Calculated properties

## Na$_{4}$Br$_{3}$Cl (Pm$\bar{3}$m, No. 221)
GGA-PBEsol results
remark: doubtful
maximum zone-centre phonon frequency ω$_{max}$ of the modelled cell: 165.1 1/cm

## LaLuGa$_{2}$O$_{6}$ (R32, No. 155)
MACE-MPA-0 (machine-learned potential) results
maximum zone-centre phonon frequency ω$_{max}$ of the modelled cell: 671.9 1/cm

## PbCd2Sn2Te5 (Cm)
PET-OMat-S (machine-learned potential) results
maximum zone-centre phonon frequency ω$_{max}$ of the modelled cell: 108.3 1/cm

## Br4Cs2I2U (#139)
PET-OMat-S (machine-learned potential) results
maximum zone-centre phonon frequency ω$_{max}$ of the modelled cell: 182.3 1/cm
excess enthalpy over a mechanical mixture of Fm$\bar{3}$m Cs$_{2}$UBr$_{6}$ and Fm$\bar{3}$m Cs$_{2}$UI$_{6}$: 1.494 meV per atom